Calculated properties

LaScCu2O2Te2 (P4mm) by SevenNet-l3i5 (machine-learned potential) (remark: doubtful: the cell is unstable against strain in DFT) => elastic stiffness coefficient c11 116.8 GPa, elastic stiffness coefficient c12 37.54 GPa, elastic stiffness coefficient c13 43.85 GPa, elastic stiffness coefficient c33 81.32 GPa, elastic stiffness coefficient c44 -15.32 GPa
ReFe2In (Fm-3m) by SevenNet-0 (machine-learned potential) => elastic stiffness coefficient c11 150.2 GPa, elastic stiffness coefficient c12 138.5 GPa, elastic stiffness coefficient c44 -848.7 GPa
SrMgAsCl (R3m) by DFT (PBEsol) (remark: doubtful: the cell is unstable against strain in DFT) => elastic stiffness coefficient c11 66.43 GPa, elastic stiffness coefficient c12 19.52 GPa, elastic stiffness coefficient c13 8.19 GPa, elastic stiffness coefficient c33 24.64 GPa, elastic stiffness coefficient c44 -3.83 GPa
ZrVBi (I4/mmm) by SevenNet-l3i5 (machine-learned potential) => elastic stiffness coefficient c11 94.80 GPa, elastic stiffness coefficient c12 79.20 GPa, elastic stiffness coefficient c13 33.11 GPa, elastic stiffness coefficient c33 101.1 GPa, elastic stiffness coefficient c44 -5.12 GPa